rev-vdW-DF2 gives a sheet of MoPI (P63mc) (2 layers) a density of states within about 0.2 eV of the Fermi level of 0.502 states/eV per atom. WC predicts that a (100) slab of NaFeAs (P4/nmm) (5.8 Å film) (remark: doubtful) has a density of states within about 0.2 eV of the Fermi level of 1.186 states/eV per atom. r²SCAN gives a (100) slab of LuNi2B2C (I4/mmm) (3.4 Å film) a density of states within about 0.2 eV of the Fermi level of 0.560 states/eV per atom. GGA-PBE predicts that a (11-20) slab of hexagonal WN (P-6m2) (14.3 Å film) has a density of states within about 0.2 eV of the Fermi level of 0.522 states/eV per atom. r²SCAN gives a (010) slab of W2MoGe2Si4 (C2/m) (9.1 Å film) a density of states within about 0.2 eV of the Fermi level of 0.443 states/eV per atom. rev-vdW-DF2 gives a sheet of CdI2-type FeI2 (1 layer) (remark: not the ground state) a density of states within about 0.2 eV of the Fermi level of 1.105 states/eV per atom, a spin polarisation near the Fermi level of -96.78 % and a largest spin moment on one atom of 3.362 μB. revPBE gives a (100) slab of ordered PtGe0.5Si0.5 (Pmma) (5.0 Å film) a density of states within about 0.2 eV of the Fermi level of 0.170 states/eV per atom. rSCAN gives a (100) slab of Hf4AgIn (C2/m) (17.5 Å film) a density of states within about 0.2 eV of the Fermi level of 0.982 states/eV per atom.